Crystal; Space group; Case; Theory; Remark; Result
zircon (ZrSiO4); -; substitutional platinum impurity at the zirconium site; DD-RSH-CAM; this charge state isn't settled; "dNN(Pt–O) at q = +2 1.88 Å; distance of the Pt atom from the lattice site, charge +2 0.51 Å; dNN(Pt–O) at q = +1 1.94 Å; distance of the Pt atom from the lattice site, charge +1 0.48 Å; dNN(Pt–O) at q = 0 1.94 Å; distance of the Pt atom from the lattice site, charge 0 0.49 Å"
ceria (CeO2); Fm-3m, no. 225; platinum interstitial defect; DD-RSH-CAM; this charge state isn't settled; "dNN(Pt–O) at q = +6 2.08 Å; dNN(Pt–O) at q = +5 2.02 Å; dNN(Pt–O) at q = +4 2.02 Å; dNN(Pt–O) at q = +2 2.03 Å"
zircon-type hafnium silicate; -; substitutional platinum impurity at the hafnium site; DD-RSH-CAM; -; "dNN(Pt–O) at q = +2 1.92 Å; distance of the Pt atom from the lattice site, charge +2 0.48 Å; dNN(Pt–O) at q = +1 1.94 Å; distance of the Pt atom from the lattice site, charge +1 0.47 Å; dNN(Pt–O) at q = 0 1.94 Å; distance of the Pt atom from the lattice site, charge 0 0.48 Å"
cubic scandium oxide; Ia-3, no. 206; substitutional platinum impurity at the scandium site, 24d Wyckoff site with 6 oxygen neighbors, average site–O distance 2.12 Å; r2SCAN meta-GGA; this charge state isn't settled; "dNN(Pt–O) at q = +3 1.93 Å; distance of the Pt atom from the lattice site, charge +3 0.02 Å"